{"compound": "slab model of the cubic ZrO2 (111) surface (Fm-3m, free-standing, 3 cation layers)", "system": "adsorbate-free, no symmetry breaking allowed", "method": "PBEsol on r2SCAN+rVV10 geometries", "remark": "not checked against measurements", "parent bulk phase energy with the monoclinic (P21/c) bulk set to zero [meV per cation]": 143.3}
{"compound": "a free-standing (100) film of 5 cation layers cut from cubic (Fm-3m) HfO2", "system": "bare, held to its symmetry", "method": "r2SCAN+rVV10", "remark": "not checked against measurements", "parent bulk phase energy with the monoclinic (P21/c) bulk set to zero [meV per cation]": 203.1}